Calculated properties

SG4 predicts that NaCl-type GaP has a DOS near EF (about ±0.2 eV) of 0.514 states/eV per atom and a mean Fermi velocity ⟨vF⟩ of 8.347 10⁵ m/s.